First-principles data

crystal	symmetry	system	theory	result
Cd5BeTe6	P3m1, #156	+1.2% (11-20) biaxial strain	HSE06	calculated smallest direct gap 1.548 eV
ZnTiH6	Fm-3m	-	vdW-DF	calculated smallest direct gap 0.771 eV
C7H8N4S	P21, #4	-	r2SCAN+D3(BJ)	calculated smallest direct gap 2.949 eV
ZnPbSSe	P63mc, #186	-	HSE06	calculated smallest direct gap 1.631 eV
Pt2Hf2S3Se5	P3m1, #156	uniaxially strained by +2% along [1-100]	HSE06+D3	calculated smallest direct gap 1.579 eV; energy relative to the unstrained cell 3.732 meV/atom; uniaxial stress, positive in tension 2.699 GPa
Li2UO4	Cmmm	-	HSE06	calculated smallest direct gap 4.038 eV
SiClF3	Cmc21, #36	under an applied pressure of 3 GPa	HSE06+D3	calculated smallest direct gap 8.174 eV
Na2Se	Cmcm	on the lattice of Ag2Se	WC	calculated smallest direct gap 1.675 eV